DFT results

Formula, Space group, Case, Method, Calculated VBM–CBM gap [eV]
monoclinic AgGaSO5, C2/c, -, DD-RSH-CAM, 6.09
tetragonal Cs2RbTlCl4, I4/mmm, uniaxial [001] strain of -2%, r2SCAN+D3(BJ)-ATM, 4.36
rhombohedral Bi3AlSe6, R3m, -, r2SCAN+D3(BJ), 0.84
SrZnC2O6, R-3, +0.75% biaxial strain in the (10-10) plane, r²SCAN, 4.68
Co5Ni, P4/mmm, on the lattice of Rh5Ni, PBEsol+DMFT, 0.00
monoclinic SnSi2Ge3, Cm, +2% biaxial strain parallel to (001), r²SCAN, 0.26
monoclinic Th3Te3H3IBr2, Cm, constrained to the Th3Se3H3IBr2 lattice, vdW-DF-cx, 1.78
monoclinic Cd3Hg3Se2Te4, Cm, uniaxial [010] strain of -1.2%, CAM-B3LYP, 3.00
tetragonal Ga4NPSbAs, I-4, -, HSE06, 1.38
hexagonal KIBr2, P63/mmc, -, LDA (VWN), 1.58
tetragonal Ta3Nb4, I4/mmm, -2.4% biaxial strain parallel to (001), r2SCAN+SOC, 0.00
tetragonal CdNbPd2, P4/mmm, -, WC, 0.00